Computed values

According to r2SCAN+rVV10, the band of the symmetric Si-B stretch of BH2 bonded to two Si (mixed with the motion of the slab's own bonds; one mode per cell) at the reacting site after the step B2H6(g) → BH3* + BH3(g) (at the two atoms of one dimer (bare Si and bare Si)) on (001) face of silicon (2×1 structure, rest of the surface covered with H) (2.4 nm² cell) (remark: the product may have lower forms) has a d_avg of the bonds involved in the stretching mode of 2.059 angstrom, a k_∥ (Cartesian, interatomic, along the bond) of 7.5 eV/Å² and a contrib. of named motion to band of 67 %.
According to r2SCAN+rVV10, the band of the Mo-O stretch of O bonded to Mo (mixed with the twist of NH2 bonded to Al and Mo; bend of NH bonded to three Al; the lower in wavenumber of 2 such; one mode per cell) at the reacting site after the step N-H* + MoO2Cl2 → N-MoO2Cl* + HCl on AlN(10-10), with one NH2 on each top Al and one H on each top N (0.9 nm² cell) (remark: the product may have lower forms) has a d_avg of the bonds involved in the stretching mode of 1.730 angstrom, a k_∥ (Cartesian, interatomic, along the bond) of 39.5 eV/Å² and a contrib. of named motion to band of 32 %.
According to r2SCAN+rVV10, the band of the antisymmetric C-H stretch of CH3 bonded to O (6 modes per cell) at the reacting site after the step O-H* + Hf(OMe)4 → O-Hf(OMe)3* + MeOH on alpha-cristobalite SiO2 (101) surface carrying 4.9 × 10¹⁴ single silanols/cm² (1.6 nm² cell) (remark: the product may have lower forms) has a d_avg of the bonds involved in the stretching mode of 1.095 angstrom and a k_∥ (Cartesian, interatomic, along the bond) of 29.1 eV/Å².
At the r2SCAN+rVV10 level, the band of the antisymmetric C-H stretch of CH3 bonded to N (the highest in wavenumber of 3 such; one mode per cell) at the reacting site after the step N-H* + HfCp(NMe2)3 → N-Hf(C5H5)(NMe2)2* + HNMe2 on β-Si3N4(0001) with 6.0 NH2/nm² and 6.0 NH/nm² (1.5 nm² cell) (remark: the product may have lower forms) shows a d_avg of the bonds involved in the stretching mode of 1.092 angstrom and a k_∥ (Cartesian, interatomic, along the bond) of 30.0 eV/Å².
At the r2SCAN+rVV10 level, the band of the O-H stretch of OH bonded to two Al (the higher in wavenumber of 2 such; one mode per cell) at the reacting site before the step O-H* + SiH3(NSi2H6) → O-SiH3* + disilazane on hydroxylated α-Al2O3(0001) surface with 15.3 bridging OH groups per nm² (1.4 nm² cell) shows a d_avg of the bonds involved in the stretching mode of 0.957 angstrom and a k_∥ (Cartesian, interatomic, along the bond) of 51.1 eV/Å².
At the rev-vdW-DF2 level, the band of the Ge-Si stretch of SiH2 bonded to C and Ge (one mode per cell) at the reacting site after the step SiH3CH3(g) → SiH2CH3* + H* (at two bonded surface atoms (bare Ge and bare Ge)) on otherwise H-covered Ge(110) (1.4 nm² cell) (remark: the product may have lower forms) shows a d_avg of the bonds involved in the stretching mode of 2.412 angstrom.
According to r2SCAN+rVV10, the band of the Al-As stretch of AsH bonded to Al and C (mixed with the motion of the slab's own bonds; one mode per cell) at the reacting site after the step AsH2C(CH3)3(g) → AsHC(CH3)3* + H* (at two bonded surface atoms (bare Al and bare As)) on clean AlAs(110) (1.4 nm² cell) (remark: the product may have lower forms) has a d_avg of the bonds involved in the stretching mode of 2.463 angstrom, a k_∥ (Cartesian, interatomic, along the bond) of 6.8 eV/Å² and a contrib. of named motion to band of 59 %.
According to rev-vdW-DF2, the band of the Hf-O stretch of OH bonded to Hf (mixed with the torsion of OH bonded to Hf; one mode per cell) at the reacting site before the step OH* + aniline → NHPh* + H2O on hydroxyl-terminated monoclinic HfO2(-111) with 2.3 terminal and 2.3 bridged OH per nm² (1.3 nm² cell) has a d_avg of the bonds involved in the stretching mode of 2.050 angstrom.
At the r2SCAN+rVV10 level, the band of the Si-Si stretch of SiH bonded to two Cl and Si (mixed with the motion of the slab's own bonds; symmetric Si-Cl stretch of Cl bonded to Si; one mode per cell) at the reacting site after the step SiH2Cl2(g) → SiHCl2* + H* (at the two atoms of one dimer (bare Si and bare Si)) on clean Si0.25Ge0.75(001)-2×1 (2.5 nm² cell) (remark: the product may have lower forms) shows a d_avg of the bonds involved in the stretching mode of 2.317 angstrom, a k_∥ (Cartesian, interatomic, along the bond) of 10.0 eV/Å² and a contrib. of named motion to band of 30 %.
According to r2SCAN+rVV10, the band of the symmetric Ti-O stretch of O bonded to three Ti (the highest in wavenumber of 3 such; one mode per cell) on TiN(111), with a full layer of O in the places of the next N (0.9 nm² cell) (remark: an idealized termination) has a d_avg of the bonds involved in the stretching mode of 1.957 angstrom and a k_∥ (Cartesian, interatomic, along the bond) of 3.6 eV/Å².
According to DFT (PBEsol), the band of the Zn-O stretch of OH2 bonded to Zn (mixed with the skeletal bend at Zn bonded to four O; 4 modes per cell) on hydroxylated wurtzite ZnO(10-10) surface with 3.0 terminal OH, 3.0 bridging OH and 3.0 adsorbed H2O per nm² (1.3 nm² cell) has a d_avg of the bonds involved in the stretching mode of 2.009 angstrom.
At the DFT (PBEsol) level, the band of the antisymmetric Mo-O stretch of O bonded to three Mo (the higher in wavenumber of 2 such; 8 modes per cell) on Mo(110), with half a layer of O in threefold hollows (2×1) (1.1 nm² cell) shows a d_avg of the bonds involved in the stretching mode of 2.042 angstrom.
At the r2SCAN+rVV10 level, the band of the symmetric As-H stretch of AsH2 bonded to Si (one mode per cell) at the reacting site after the step AsH3(g) → AsH2* + H* (at the two atoms of one dimer (bare Si and bare Si)) on clean Si0.5Ge0.5(001)-2×1 (2.5 nm² cell) (remark: the product may have lower forms) shows a d_avg of the bonds involved in the stretching mode of 1.526 angstrom and a k_∥ (Cartesian, interatomic, along the bond) of 16.3 eV/Å².